Simulation summary

1. α-cristobalite SiO2(101) with 4.9 single silanols per nm², O atom (in C7H12HfNO2; bonded to H, O and Hf; donating an H bond to O) of the adsorbed product of the step O-Hf(C5H5)(NMe2)2* + H2O2 → O-Hf(C5H5)(NMe2)(OOH)* + HNMe2 (earlier: HfCp(NMe2)3 binds at O-H and loses NMe2 as HNMe2), coverage 0.61 per nm²: r2SCAN ΔSCF on r2SCAN+rVV10 geometries (remark: not checked against measurements; the product may have lower forms; less sure, as electrons probably drifted into a level that the hole pulls down) core-level O 1s binding-energy shift (relative to O bonded to H and O in gaseous H2O2) -2.01 eV, final-state (screening) part of the O 1s shift (relative to O bonded to H and O in gaseous H2O2) -2.45 eV
2. underdense amorphous InGaZnO4 of density 5.24 g/cm³, O atom (neighbours Ga at 1.89 Å (which has 4 O), Ga at 1.91 Å (5 O), Zn at 2.04 Å (4 O), In at 2.42 Å (5 O)), defect-free, melt-quenched sample 2: HSE06 ΔSCF on r2SCAN geometries (remark: not checked against measurements; a learned potential made the glass) core-level O 1s binding-energy shift (relative to its element's mean in the defect-free film) 0.72 eV
3. amorphous HfO2 on amorphous In2O3, O atom (bonded to 3 In at 2.11 to 2.18 Å; 3.8 Å into the amorphous In2O3 from the interface) in a stack: r2SCAN ΔSCF on HSE06 geometries (remark: atoms' shifts narrowly missed their lab check; one small model of the interface) core-level O 1s binding-energy shift (relative to the mean line inside the amorphous In2O3) -0.24 eV
4. clean (001)-oriented monoclinic HfO2 surface, O atom (bonded to Mo) of intact adsorbed MoO2Cl2, coverage 0.95 × 10¹⁴ cm⁻²: r2SCAN ΔSCF on r2SCAN+rVV10 geometries (remark: not checked against measurements; the surface is metastable, as it has a lower form; partly dissociated, with a bond stretched by over 18%; at best metastable, as a reacted form is lower; a bond of the surface opens) core-level O 1s binding-energy shift (relative to O bonded to Mo in gaseous MoO2Cl2) -2.02 eV, initial-state part of the O 1s shift (relative to O bonded to Mo in gaseous MoO2Cl2) -0.43 eV, final-state (screening) part of the O 1s shift (relative to O bonded to Mo in gaseous MoO2Cl2) -1.59 eV